Calculated properties

According to DFT (r2SCAN), an In atom (bonded to 5 O; 3.35 Å from the defect) at an O vacancy holding one H (charge +1; as H on metal; the missing O was bonded to 1 Ga and 3 Zn; nearest metals Zn at 1.8 Å, Zn at 1.9 Å, Zn at 2.6 Å, Ga at 3.0 Å and In at 3.4 Å) in amorphous InGaZnO4 (remark: not checked against measurements; a learned potential made the glass; without the cell's charged background, about 0.2 eV higher per unit of positive charge; with the core hole its sign may differ) has an initial-state chemical shift of the In 1s binding energy from its mean in the defect-free film of -0.02 eV and an initial-state In 1s core-level binding energy shift relative to the same atom in the defect-free structure of 0.13 eV. At the DFT (r2SCAN) level, an In atom (bonded to 6 O; 3.48 Å from the defect) at an O vacancy holding two H (charge 0; as two H on metals; the missing O was bonded to 1 In and 2 Zn; nearest metals Zn at 2.2 Å, In at 2.2 Å, Zn at 2.4 Å, In at 2.9 Å and Zn at 3.2 Å) in a-In–Ga–Zn–O with cation ratio In:Ga:Zn = 2:1:3 (remark: not checked against measurements; a learned potential made the glass; with the core hole its sign may differ) shows an initial-state chemical shift of the In 1s binding energy from its mean in the defect-free film of 0.09 eV and an initial-state In 1s core-level binding energy shift relative to the same atom in the defect-free structure of 0.09 eV.